Computed values

Crystal  Space group  Case  Functional  Remark  Result
4H-SiC  P63mc  vanadium (V, which isn't a vacancy) on Si's site next to a vacancy of C, 4H polytype, charge +2, spin 1/2, on the hexagonal site of C and the quasi-cubic site of Si, about Cs symmetry, nucleus: Si with 3 C at 1.84 to 1.86 Å, 2.94 Å from the atom with the most spin  PBEsol on HSE06 geometries  the isotropic part lacks core polarization  isotropic ²⁹Si hyperfine coupling a 3.97 MHz; axial ²⁹Si hyperfine coupling b (A∥ = a + 2b) -2.67 MHz
substitutional carbon (C_O) with additional hydrogen near the a-Al2O3/a-InGa3Zn2O8 heterointerface  -  1.8 Å into the amorphous InGa3Zn2O8 from interface 1  HISS  one site in one model; the glass itself may hold the carrier; the passivant doesn't stay bonded at the defect; includes a wider rearrangement of the stack; an unsure charge correction; the same calculation in HSE06 missed its lab check  transition level above valence band of amorphous InGa3Zn2O8 (+7/-1) 3.72 eV
aqueous cleavage of the Si-H bond of Si(OSiH3)(SiH3)2-H (a cluster model of silicon's native oxide) by F⁻ with NH4⁺  -  3 further explicit waters, etchant at 1 mol/L, its parts already together, associative path  ωB97M-V/C-PCM//B3LYP-D4  this method missed its lab check  Gibbs energy barrier at 25 °C (largest rise from the reactants or any minimum reached first) 76.8 kJ/mol; log10 of the Eyring rate per bond in s⁻¹ (25 °C, 1 mol/L of preassociated etchant) -0.7
w-AlN  -  Hf substituting for Al adjacent to Hf substituting for Al, charge -1, spin 1/2, about Cs symmetry, nucleus: Al with 4 N at 1.85 to 1.91 Å, 3.34 Å from the atom with the most spin, mean of 2 alike  r2SCAN on HSE06 geometries  the sign means little, as η is near 1  quadrupole coupling eQVzz/h of ²⁷Al -3.06 MHz
N substituting for O near the interface of Al2O3 on Al0.25Ga0.75N(0001)  -  4.7 Å into the amorphous Al2O3 from interface 1, the Ga face, (0001), of Al0.25Ga0.75N against Al2O3, at a site bonded to 3 Al  hybrid DFT (HSE06)  one site in one model; a metastable level; includes a wider rearrangement of the stack; this method missed its lab check; includes rebonding  vertical level above valence band of Al0.25Ga0.75N (charge +2 to +1) 3.30 eV; relaxation energy after the vertical transition (charge +2 to +1) 1.86 eV; mass-weighted displacement ΔQ between the charge states (+2/+1) 10.5 amu^½ Å
hydroxylated α-Al2O3(0001) with 15.3 bridging OH/nm²  -  reaction O-H* + O-TaCl4* → (O)2TaCl3* + HCl (later ligand exchange; following O-H* + TaCl5 → O-TaCl4* + HCl; the grafted Ta is bonded to one O and two OH of the surface), 1.37 nm² cell  r2SCAN+rVV10  -  zero-point correction to the activation barrier -0.12 eV; zero-point correction to the reaction energy (to the separated products) -0.17 eV
Si-H cleavage by HF(aq) in SiH2(OH)-H  -  3 further explicit waters, etchant at 1 mol/L, associative path  LC-ωPBE-D3(BJ)/SMD//B3LYP-D4  this method missed its lab check; the change with temperature is unreliable  log10 of the Eyring rate per bond in s⁻¹ (80 °C, 1 mol/L of etchant) 2.0
Zr  P63/mmc  substitutional Mn impurity  PBEsol on r2SCAN geometries  not checked against measurements  solution energy (against bulk Mn) 0.83 eV